Computed values

A Ga atom (neighbours O at 1.85, 1.91 and 1.96 Å; H at 1.54 Å; nearest metal Zn at 3.19 Å; 1.54 Å from the defect) at interstitial H (charge -1; as H on metal; nearest metals Ga at 1.5 Å, Ga at 3.6 Å, Ga at 3.6 Å and Zn at 3.9 Å) in low-density non-crystalline InGaZnO$_{4}$ (mass density 4.75 g/cm³) was studied in DFT (r2SCAN) (remark: not checked against measurements; a learned potential made the glass; usually not the lowest form at this charge; without the cell's charged background, about 0.2 eV higher per unit of positive charge; with the core hole its sign may differ), where its initial-state Ga 1s core-level shift (CLS) from the mean Ga binding energy in the defect-free film equals -0.09 eV and its initial-state Ga 1s core-level binding energy shift relative to the same atom in the defect-free structure equals -0.48 eV.
A Cl atom (bonded to 3 Mo of the surface; one of 3 alike) of reacted SiCl4 (split into ClSi (on Mo) and 3 × Cl (on Mo)) on pristine Mo(110) (coverage 0.89 per nm²) was studied in RPBE ΔSCF on r2SCAN+rVV10 geometries (remark: not checked against measurements; other products may be lower), where its Cl 2p3/2 core-electron binding energy shift (ΔCEBE) relative to Cl bound to Si in an isolated SiCl$_{4}$ molecule once the adsorbate-free substrate's work function is added equals -2.84 eV.
Within ωB97M-V//ωB97X-D3(BJ), gaseous SnCl2(NHMe) (name: dichloro(methylamido)tin) (remark: not checked against measurements) is found to have an EA_adiab of 3.36 eV.
The reaction Ru(tmm)(CO)3 → Ru(tmm)(CO)2* + CO (Ru(tmm)(CO)3 = tricarbonyl(trimethylenemethane)ruthenium) at a full inhibitor layer of acetic acid (bound by AcOH + OH* → C2H3O2* + H2O; 3.9 per nm²) on amorphous Ta2O5 with 4.7 OH per nm² (1.27 nm² cell) was studied in optB88-vdW//r2SCAN+rVV10 (remark: not checked against measurements; one patch of a glass that a learned potential made; the reference layer relaxed to a lower form; the slab has a lower form), where its reaction energy from the separated reactants to the adsorbed products equals 0.21 eV.